First-principles data

Compound & Case & Functional & Remark & Result \\
\hline
aqueous reaction HF + Si(OH)3(OSi(OH)2(OSi(OH)3)) → Si(OH)4 + Si(OH)3(OSiF(OH)2) & undissociated solutes at 1 mol L⁻¹ in pure water, no explicit solvent molecules & PBE0-D3(BJ)/SMD//B3LYP-D4 & checked against only a few measurements; the continuum hydrates HF too weakly & reaction Gibbs energy ΔrG at 25 °C -25.5 kJ mol⁻¹ \\
the aqueous reaction H3PO4 + GaCl2(AsH2)(H2O) → P(O)(OH)2(OGaCl2(H2O)) + AsH3 & undissociated molecules at 1 mol/L in pure water, no explicit solvent & ωB97M-V/SMD//B3LYP-D4 & checked against only a few measurements & reaction Gibbs energy ΔrG at 25 °C -26.1 kJ mol⁻¹; electronic reaction energy ΔE -29.7 kJ mol⁻¹ \\
H2SO4 + Si(OH)3(OSiF3) = SiF3(OS(O)2(OH)) + Si(OH)4 (aqueous, forward reaction) & undissociated solutes at 1 mol L⁻¹ in pure water, no explicit solvent molecules & ωB97M-V/SMD//B3LYP-D4 & checked against only a few measurements & reaction Gibbs energy ΔrG at 25 °C 48.9 kJ mol⁻¹; electronic reaction energy ΔE 50.0 kJ mol⁻¹ \\
the aqueous reaction CH3C(O)OOH + SiH2(OH)(SnH3) → CH3COOH + SiH2(OH)(OSnH3) & undissociated molecules at 1 mol/L in pure water, no explicit solvent & LC-ωPBE-D3(BJ)/SMD//B3LYP-D4 & checked against only a few measurements & reaction Gibbs energy ΔrG at 25 °C -456.9 kJ mol⁻¹ \\